Calculated properties

PW6B95-D3(BJ)//ωB97X-D3(BJ) run on the gas-phase abstraction RhH(CO)4 + Br → Rh(CO)4 + HBr (remark: the same calculation in ωB97M-V missed its lab check on activation energies) finished: activation enthalpy at 298 K relative to the separated reactants on the doublet surface = -43.5 kJ/mol
ωB97M-V//ωB97X-D3(BJ) run on gas-phase conversion of SiCl3F to SiCl2F2 via protonolysis by HF with release of HCl (remark: this method missed its lab check on activation energies) finished: enthalpy of activation at 298 K (singlet pathway, from separated reactants) = 110.7 kJ/mol
r2SCAN-D4//ωB97X-D3(BJ) run on the gas-phase ligand exchange Nb(N(CH3)2)5 + SiH2Cl2 → Nb(N(CH3)2)4Cl + SiH2ClN(CH3)2 (remark: not checked against measurements) finished: enthalpy of activation at 298 K (singlet pathway, from separated reactants) = 21.4 kJ/mol
r2SCAN-D4//ωB97X-D3(BJ) run on gas-phase protonolysis CpRh(CO)2 + PH3 → Rh(PH2)(CO)2 + CpH (remark: the same calculation in ωB97M-V missed its lab check on activation energies; the saddle lies below the separated products) finished: enthalpy of activation at 298 K (singlet pathway, from separated reactants) = 69.4 kJ/mol
ωB97M-V//ωB97X-D3(BJ) run on gas-phase abstraction ScCp2Cl + CH3 → ScCp2 + CH3Cl (remark: this method missed its lab check on activation energies; the saddle lies below the separated products) finished: activation enthalpy at 298 K relative to the separated reactants on the doublet surface = 108.4 kJ/mol
ωB97M-V//ωB97X-D3(BJ) run on gas-phase ligand-exchange reaction SiH2(OCH3)2 + AlH3 → SiH3OCH3 + AlH2(CH3O) (remark: not checked against measurements; the saddle lies below the separated products) finished: enthalpy of activation at 298 K (singlet pathway, from separated reactants) = -49.9 kJ/mol
r2SCAN-D4//ωB97X-D3(BJ) run on gas-phase oxidative addition Ru(cod)(CO)2 + H2O → RuH(cod)(OH)(CO)2, cod: 1,5-cyclooctadiene (remark: the same calculation in ωB97M-V missed its lab check on activation energies) finished: enthalpy of activation at 298 K (singlet pathway, from separated reactants) = 71.7 kJ/mol
CCSD(T)//ωB97X-D3(BJ) run on gas-phase ligand-exchange reaction GeH2(CH3)2 + Al(CH3)3 → GeH(CH3)3 + AlH(CH3)2 (remark: not checked against measurements; its basis overbinds saddles with such heavy atoms, so the barrier is probably too low) finished: enthalpy of activation at 298 K (singlet pathway, from separated reactants) = 94.6 kJ/mol
PBE0-D3(BJ)//ωB97X-D3(BJ) run on the gas-phase protolysis Pt(MeCp)(CH3)(NH2)2 + NH3 → Pt(MeCp)(NH2)3 + CH4 (remark: the same calculation in ωB97M-V missed its lab check on activation energies) finished: enthalpy of activation at 298 K (singlet pathway, from separated reactants) = 179.2 kJ/mol
ωB97M-V//ωB97X-D3(BJ) run on gas-phase conversion of Sn(CH3)(OH)3 to Sn(OH)4 via protonolysis by H2O with release of CH4 (remark: this method missed its lab check on activation energies) finished: enthalpy of activation at 298 K (singlet pathway, from separated reactants) = 126.8 kJ/mol
ωB97M-V//ωB97X-D3(BJ) run on gas-phase reaction Hf(N(CH3)2)3Cp + HOSiH2OSiH2OH → Hf(OSiH2OSiH2OH)(N(CH3)2)2Cp + HN(CH3)2, path: direct proton transfer from the second OH; second reactant: a molecular model of a pair of neighbouring silanols; surface modeled: silica (remark: not checked against measurements) finished: enthalpy of activation at 298 K (singlet pathway, from separated reactants) = -54.3 kJ/mol
PBE0-D3(BJ)//ωB97X-D3(BJ) run on gas-phase conversion of AlH(CH3)2 to Al(CH3CH2O)(CH3)2 via protonolysis by CH3CH2OH with release of H2 (remark: the same calculation in ωB97M-V missed its lab check on activation energies) finished: enthalpy of activation at 298 K (singlet pathway, from separated reactants) = -44.3 kJ/mol